Calculated properties

Within LAK on r2SCAN geometries, an O atom (neighbours In at 2.13 Å (which has 5 O), In at 2.16 Å (5 O), In at 2.18 Å (6 O), In at 2.28 Å (5 O); 2.53 Å from the defect) at an O vacancy holding one H (charge +1; as H on metal; the missing O was bonded to 4 In; nearest metals In at 2.0 Å, In at 2.1 Å, In at 2.2 Å, In at 2.9 Å and In at 3.5 Å) in non-crystalline In$_{2}$O$_{3}$ (remark: such values missed their lab check; a learned potential made the glass; the sign means little, as η is near 1) is found to have a quadrupole coupling C_Q of ¹⁷O of -2.02 MHz and a field-gradient asymmetry η of 0.96. Within LAK on r2SCAN geometries, an O atom (bonded to 2 In and 2 Zn; 3.80 Å from the defect) at interstitial H (charge +1; as a hydroxyl; nearest metals In at 2.5 Å, Zn at 2.5 Å, Zn at 2.6 Å, Zn at 2.8 Å and Zn at 2.8 Å) in a-In-Zn-O (cation ratio In:Zn = 1:5) (remark: such values missed their lab check; a learned potential made the glass; includes a lasting rearrangement of the glass) is found to have a quadrupole coupling C_Q of ¹⁷O of 2.52 MHz. An O atom (neighbours In at 2.15 Å (which has 5 O), In at 2.21 Å (5 O), In at 2.22 Å (5 O), In at 2.38 Å (6 O); 2.33 Å from the defect) at an O vacancy (charge 0; the missing O was bonded to 2 In and 1 Ga; nearest metals Ga at 1.6 Å, In at 2.0 Å, In at 2.6 Å, In at 3.1 Å and In at 3.4 Å) in amorphous In-Ga oxide (In:Ga = 2:1) was studied in r2SCAN (remark: such values missed their lab check; a learned potential made the glass), where its quadrupole coupling C_Q of ¹⁷O equals 2.29 MHz and its field-gradient asymmetry η equals 0.76. Within LAK on r2SCAN geometries, an O atom (bonded to 1 In, 1 Ga and 1 Zn; 2.93 Å from the defect) at an O vacancy holding one H (charge +1; as H on metal; the missing O was bonded to 2 In, 1 Ga and 1 Zn; nearest metals In at 2.0 Å, Zn at 2.1 Å, In at 2.4 Å, Ga at 3.0 Å and Ga at 3.3 Å) in amorphous indium gallium zinc oxide with an atomic ratio of In:Ga:Zn = 1:3:2 (remark: such values missed their lab check; a learned potential made the glass) is found to have a quadrupole coupling C_Q of ¹⁷O of 2.85 MHz. An O atom (bonded to 1 In and 3 Zn; 2.73 Å from the defect) at two interstitial H from a split H2 (charge 0; as one H on metal and a hydroxyl; the metals nearest to either H are Zn at 1.9 Å, In at 1.9 Å, Ga at 2.4 Å, In at 2.5 Å and Zn at 3.2 Å) in low-density amorphous InGaZnO$_{4}$ (4.75 g/cm³) was studied in LAK on r2SCAN geometries (remark: such values missed their lab check; a learned potential made the glass; the sign means little, as η is near 1), where its quadrupole coupling C_Q of ¹⁷O equals 1.49 MHz. An O atom (of a hydroxyl; neighbours In at 2.21 Å (which has 5 O), In at 2.22 Å (4 O); H at 0.987 Å; 0.99 Å from the defect) at interstitial H (charge -1; as a hydroxyl; nearest metals In at 2.5 Å, In at 2.6 Å, In at 2.8 Å, In at 3.0 Å and In at 3.3 Å) in amorphous In-Ga oxide (In:Ga = 3:1) was studied in HSE06 on r2SCAN geometries (remark: such values missed their lab check; a learned potential made the glass; it may ionize in a larger cell; metals trap two of the electrons, and in HSE06 such forms are almost never as stable as charge +1), where its quadrupole coupling C_Q of ¹⁷O equals -4.51 MHz and its field-gradient asymmetry η equals 0.73. An O atom (bonded to 4 In at 2.13 to 2.23 Å) in a-In-Zn-O (cation ratio In:Zn = 5:1) (defect-free, melt-quenched sample 7) was studied in r2SCAN with semicore states (remark: such values missed their lab check; a learned potential made the glass; the sign means little, as η is near 1), where its quadrupole coupling C_Q of ¹⁷O equals 2.21 MHz. An O atom (bonded to 1 In and 3 Zn; 3.95 Å from the defect) at interstitial H (charge +1; as a hydroxyl; nearest metals Zn at 2.5 Å, In at 2.6 Å, Zn at 2.6 Å, Zn at 2.6 Å and In at 3.0 Å) in a-In-Zn-O (cation ratio In:Zn = 1:2) was studied in HSE06 on r2SCAN geometries (remark: such values missed their lab check; a learned potential made the glass; includes a lasting rearrangement of the glass), where its quadrupole coupling C_Q of ¹⁷O equals 2.77 MHz. An O atom (bonded to 3 Ga; 3.24 Å from the defect) at an O vacancy (charge 0; the missing O was bonded to 1 In, 1 Ga and 1 Zn; nearest metals Ga at 1.5 Å, In at 1.6 Å, Zn at 2.2 Å, Ga at 3.3 Å and Ga at 3.6 Å) in amorphous In-Ga-Zn oxide (In:Ga:Zn = 1:4:1) was studied in LAK on r2SCAN geometries (remark: such values missed their lab check; a learned potential made the glass), where its quadrupole coupling C_Q of ¹⁷O equals 5.30 MHz. An O atom (bonded to 2 Ga and 1 Zn; 2.95 Å from the defect) at an O vacancy holding one H (charge +1; as H on metal; the missing O was bonded to 3 Ga; nearest metals Ga at 1.8 Å, Ga at 1.9 Å, Ga at 2.9 Å, Ga at 3.5 Å and Zn at 3.5 Å) in a-Ga-Zn-O (cation ratio Ga:Zn = 2:1) was studied in r2SCAN (remark: such values missed their lab check; a learned potential made the glass), where its quadrupole coupling C_Q of ¹⁷O equals 5.98 MHz and its field-gradient asymmetry η equals 0.10. Within HSE06 on r2SCAN geometries, an O atom (bonded to 1 In and 3 Ga; 3.06 Å from the defect) at an O vacancy holding one H (charge +1; as H on metal; the missing O was bonded to 2 In and 1 Ga; nearest metals Ga at 1.7 Å, In at 2.1 Å, In at 2.3 Å, Ga at 3.4 Å and Ga at 3.5 Å) in amorphous In-Ga oxide (In:Ga = 1:2) (remark: such values missed their lab check; a learned potential made the glass) is found to have a quadrupole coupling C_Q of ¹⁷O of 3.13 MHz. Within HSE06 on r2SCAN geometries, an O atom (bonded to 1 Ga and 3 Zn; 3.46 Å from the defect) at an O vacancy with one H 2.2 Å away (charge -1; as H on metal; the missing O was bonded to 1 Ga and 3 Zn; the metals nearest to the vacant site are Ga at 1.5 Å, Zn at 1.7 Å, Zn at 1.8 Å, Zn at 2.0 Å and Ga at 3.3 Å) in a-Ga-Zn-O (cation ratio Ga:Zn = 1:1) (remark: such values missed their lab check; a learned potential made the glass; metals trap two of the electrons) is found to have a quadrupole coupling C_Q of ¹⁷O of -3.15 MHz.